{"compound": "Ir3S8", "space_group": "R-3", "method": "r2SCAN+rVV10", "remark": "doubtful: it includes the strain energy of another functional's geometry", "energy of formation [eV per atom]": -0.53}
{"compound": "In3Sb2", "space_group": "P-3m1", "method": "LDA", "energy of formation [eV per atom]": 0.01}
{"compound": "Na2CsNbO4", "space_group": "I-42m", "system": "under biaxial strain of -2% in the (001) plane", "method": "PBEsol", "remark": "without LO-TO splitting", "top optical phonon [cm⁻¹]": 807}
{"compound": "Sn4Se3Te", "space_group": "Cmmm", "method": "PBEsol", "energy of formation [eV per atom]": -0.41}